Calculated properties

HCOOH on the TiN(111) surface passivated by 1 ML of oxygen in the next nitrogen lattice sites, a third of it O-H groups and the rest bare O, adsorbed without dissociation, 1.08/nm² by r2SCAN+rVV10 (remark: an idealized termination) => shortest O-H···O hydrogen bond length, from the adsorbate's H to the acceptor 1.53 angstrom, largest O-H bond length change upon adsorption 0.054 angstrom, largest C-O bond length change upon adsorption -0.035 angstrom, largest C-H bond length change upon adsorption 0.000 angstrom
N occupying the oxygen site in underdense a-InGaZnO₄ (ρ = 5.24 g cm⁻³), at an O position whose bonds measured 1.99 and 2.00 Å to Zn and 2.05 and 2.16 Å to In before the defect was created by HISS (remark: a learned potential made the glass; not checked against measurements, and a related check on crystals missed; a single hole may be bound too weakly; one site in one model) => defect correlation energy U_eff -0.31 eV
clean Ru(0001), reaction HfCp(NMe2)3 → C11H22HfN3* + H* (by C-H scission; HfCp(NMe2)3 = (cyclopentadienyl)tris(dimethylamido)hafnium) at a full inhibitor layer of 3-hexyne (bound by hexyne → C6H9* + ½ H2; 3.2 per nm²), lateral cell area: 1.57 nm² by optB88-vdW//r2SCAN+rVV10 (remark: not checked against measurements) => ΔE‡ relative to the separated reactants 1.04 eV, E_a from the adsorbed state 2.07 eV, ΔE_TS, inhibited minus uninhibited surface, each at its best site 3.21 eV
AlN(0001) with three OH and one H₂O per four outermost Al atoms, one on each, surface O atom (bonded to H and Al; accepting an H bond from O, donating an H bond to Cl; 0.1 Å below the adsorbate-free surface's top heavy atom) beside reacted HfCl4 (split into Cl3Hf (on O) and Cl (with no bond to the surface)), at a coverage of 1.00/nm² by r2SCAN ΔSCF on r2SCAN+rVV10 geometries (remark: its lab check passed, but had no case like this; the slab has an unscreened polarization field; the surface is metastable, as it has a lower form; the slab's own field lowers the top's lines by roughly 0.55 eV against the substrate's; other products may be lower) => oxygen 1s ionisation energy referred to the adsorbate-free surface's vacuum level after calibration against a single measured line 535.91 eV
tin-alloyed rutile TiO₂ containing 1 Sn in place of Ti per 8 formula units, (001) epitaxial film at a biaxial misfit strain of +2%, P1 phase by DD-PBE0 on r2SCAN+rVV10 geometries (remark: not checked against measurements) => computed VBM–CBM gap 3.33 eV
Al(N(CH3)2)I2 adsorbed on Al-terminated θ-CuAl2(001) by detailed balance with unit sticking on r2SCAN+rVV10//rev-vdW-DF2 (remark: the same calculation in rev-vdW-DF2 missed its lab check on binding energies) => log10 of the rate constant for desorption in s⁻¹ at 200 °C -7.7, log10 of the rate constant for desorption in s⁻¹ at 300 °C -3.2, log10 of the rate constant for desorption in s⁻¹ at 400 °C 0.0
tantalum disilicide (space group P6₂22, no. 180), Ta-rich by 0.2 at.% by RPBE + dilute-defect thermodynamics (remark: the same calculation in r2SCAN missed its lab check on diffusion in compounds; a lower path may exist) => c-axis effective activation energy for diffusion mediated by Ta vacancies at 300 °C, E_f + E_m 8.54 eV, total effective activation energy Q_c for diffusion parallel to the c axis by the Si antisite/vacancy defect pair at 300 °C, sum of formation and migration terms 13.18 eV, Q_eff for c-axis diffusion via divacancies at 300 °C, E_f + E_m 7.16 eV, effective diffusion activation energy, interstitial Ta, c direction, 300 °C, including formation and migration contributions 5.57 eV
amorphous Al₂O₃ with 7.2 OH/nm², WCl5 adsorbed on a full inhibitor layer of aniline (bound by aniline + OH* → C6H6N* + H2O; 4.5 per nm²), less one molecule per cell,, lateral cell area: 1.11 nm² by transition-state theory on optB88-vdW//r2SCAN+rVV10 (remark: not checked against measurements; one patch of a glass that a learned potential made; the slab has a lower form; with estimated vibrations) => Arrhenius desorption activation energy of the intact molecule at 400 °C 0.67 eV, log10 of the molecular desorption rate constant in s⁻¹ at 250 °C 10.2, log10 of the molecular desorption rate constant in s⁻¹ at 400 °C 11.7, log10 of the molecular desorption rate constant in s⁻¹ at 550 °C 12.6
the aqueous equilibrium [Ru(H2O)6]³⁺ + C5H8NO2⁻ ⇌ [Ru(C5H8NO2)(H2O)4]²⁺ + 2 H2O, ligand, in any protonation state: L-prolinate by PBE0-D3(BJ)/SMD//B3LYP-D4 with 12 explicit outer waters (remark: the same calculation in ωB97M-V/SMD missed its lab check; the method's mean absolute error on like measurements is 2.2 log units) => binding constant expressed as log10 K at 25 °C 16.4
zincblende SiGe, Siᵢ defect, an ordered alloy, charge 0, C1 symmetry by PBEsol at r2SCAN's lattice => average distance between the defect Si atom and 3 neighboring Si atoms (64-site supercell, single k-point) 2.369 angstrom
gaseous Ba(C14H23)2(thf) (C14H23 has SMILES CC(C)c1cc(C(C)C)c(C(C)C)[cH-]1), from the crystal with space group C2/c, 2 formula units per primitive cell, hypothetical packing copied from the Sr analogue by rev-vdW-DF2 => electric dipole moment 6.82 D, ⟨Ba–O⟩ 2.783 angstrom, ⟨Ba–C⟩ 2.990 angstrom
reaction CH3O* → CH3* + O* on Si-terminated ZrSi2(021) (axes c < a < b) by optB88-vdW//rev-vdW-DF2 (remark: the same calculation in rev-vdW-DF2 missed its lab check) => activation energy (E_a) relative to the adsorbed reactant state 1.49 eV
gas-phase formation of VO(SiH₃)Cl₂ and HCl from VOCl₃ and SiH₄ by silylation by transition-state theory with Eckart tunneling on ωB97M-V//ωB97X-D3(BJ) (remark: not checked against measurements) => log10 of the high-pressure-limit rate constant (cm³ molecule⁻¹ s⁻¹) at 100 °C -34.7, log10 of the high-pressure-limit rate constant (cm³ molecule⁻¹ s⁻¹) at 200 °C -30.0, log10 of the high-pressure-limit rate constant (cm³ molecule⁻¹ s⁻¹) at 300 °C -26.9, log10 of the high-pressure-limit rate constant (cm³ molecule⁻¹ s⁻¹) at 400 °C -24.7
wurtzite-structure Al₀.₇₅Sc₀.₂₅N with 16.7% of its cation sites occupied by La, (0001) film, ε_xx = ε_yy = +2%, single SQS cell (Al₂₈Sc₁₂La₈N₄₈), single ferroelectric domain by PBEsol (remark: not checked against measurements) => elastic constant C11 201 GPa, elastic constant C12 117 GPa, elastic constant C13 111 GPa, elastic constant C33 161 GPa, elastic constant C44 72 GPa
wurtzite-structure Al₀.₇₅Sc₀.₂₅N with 8.33% of its cation sites occupied by Y, (0001) film, ε_xx = ε_yy = 0%, single SQS cell (Al₃₂Sc₁₂Y₄N₄₈), single ferroelectric domain by PBEsol (remark: not checked against measurements) => elastic constant C11 278 GPa, elastic constant C12 146 GPa, elastic constant C13 127 GPa, elastic constant C33 201 GPa, elastic constant C44 90 GPa
Nb₃Au₂ (space group I4/mmm, no. 139), at the r2SCAN equilibrium geometry by r2SCAN + Boltzmann transport with a constant mean free path (remark: this method missed its lab check) => initial slope dρ_H/dB of the ordinary Hall resistivity for B ∥ a at 295 K (negative if electron-like) 1.33 ×10⁻¹⁰ m³/C, R_H (ordinary, B → 0, B ∥ c, T = 295 K, negative if electron-like) 1.47 ×10⁻¹⁰ m³/C, ordinary Hall effect (OHE) coefficient averaged over orientations at 295 K (weak field, negative for electrons) 1.38 ×10⁻¹⁰ m³/C
gas-phase reaction Hf(NMe2)3(SH) → Hf(NMe2)3 + SH by ωB97M-V//PBE0-D3(BJ) (remark: not checked against measurements) => bond-breaking enthalpy at 298 K 427.4 kJ mol⁻¹, ΔG (298 K, 1 bar) 385 kJ mol⁻¹, ΔG (500 K, 1 bar) 354 kJ mol⁻¹, ΔG (700 K, 1 bar) 324 kJ mol⁻¹
gas-phase reaction Ga(OH) → Ga + OH by a collision-limit estimate on r2SCAN-D4//PBE0-D3(BJ) (remark: not checked against measurements) => log10 k_∞ (s⁻¹), upper bound, 200 °C -34.1, log10 k_∞ (s⁻¹), upper bound, 300 °C -25.5, log10 k_∞ (s⁻¹), upper bound, 400 °C -19.4
wet-chemical Ge-Si bond oxidation in SiGe (Ge(SiH₃)(OH)₂-SiH₃ cluster) by aqueous H₂O₂ containing HCl, microsolvated by 3 additional waters, 1 M etchant with its components preassociated, oxidation via a stepwise route by B3LYP-D4/C-PCM (remark: this method missed its lab check; ωB97M-V's barriers for Ge and SiGe are far above those from measured etch rates) => increase in Gibbs energy at 25 °C across the pair of points setting the barrier in ωB97M-V 69.9 kJ mol⁻¹
the gas-phase dissociation AlH3(OMe2)⁺ → AlH3⁺ + Me2O by ωB97M-V//ωB97X-D3(BJ) (remark: not checked against measurements) => reaction energy for dissociation at 0 K 2.64 eV
cubic BN (boron nitride) (space group F-43m), Zn on the B site, in its lowest form at each charge by DD-r2SCAN (remark: not checked against measurements) => P_min (q = +1, E_F at VBM), lowest principal value of the elastic dipole tensor P_ij (P > 0 for expansion) 21.2 eV, intermediate principal value of the elastic dipole tensor (positive = expansive) for charge state +1, Fermi level at the VBM 21.2 eV, highest principal component of the elastic dipole tensor, P_max (charge state +1, Fermi level at the valence band maximum, positive for expansion of the host) 30.2 eV
SiGe (space group F-43m) doped with 3.7×10²⁰ cm⁻³ N occupying 1.56% of the Ge sublattice, ordered alloy phase, neutral dopant superlattice, r2SCAN cell parameters of the undoped host, 3m symmetry at the dopant, SOC excluded by r²SCAN (remark: not checked against measurements) => computed centre of gravity of the minority-spin impurity band in the band gap above the top of the valence band 0.67 eV, computed E_min − E_V for the minority-spin impurity band in the band gap 0.30 eV, computed in-gap impurity band (IB) upper edge for minority spin (VBM = 0) 0.81 eV, occupied fraction of the minority-spin impurity band in the gap 0.0 %, fraction of the minority-spin in-gap impurity band localized on N 10 %, fraction of the minority-spin in-gap impurity band localized on the nearest neighbors of N 29 %
SiO₂(101) (α-cristobalite, 4.9 NH₂/nm²), band of the bend of NH bonded to two Si (one mode per cell) at the reacting site after the step N-H* + SiMe3(NMe2) → N-SiMe3* + HNMe2, lateral cell size 1.6 nm² by PBEsol (remark: not checked against measurements; one of several forms of this termination; the product may have lower forms; rough, from few k-points) => infrared band strength per cell, summed over the two in-plane axes 18 km/mol
gallium nitride, Niᵢ defect, defects with charge +2 and 2 unpaired electrons, no phonon scattering by free carriers, mean over crystal directions by PBEsol (partly with r2SCAN force constants) + T-matrix and Boltzmann transport (remark: the same calculation in r2SCAN missed its lab check on dopants that give free carriers; the defect's scattering is probably a little low; leaves out scattering by the defect's spin or reorientation) => lattice thermal conductivity κ_L (300 K, 1e17 defects/cm³) 224 W/m-K, κ_L at 300 K with 1 × 10¹⁸ defects/cm³ 220 W/m-K, 300 K lattice thermal conductivity at a defect density of 1E19 cm-3 189 W/m-K, κ_latt(300 K) at a defect concentration of 1×10²⁰ cm⁻³ 105 W/m-K, κ_ph (T = 300 K, n_def = 1 × 10²¹ cm⁻³) 42.4 W/m-K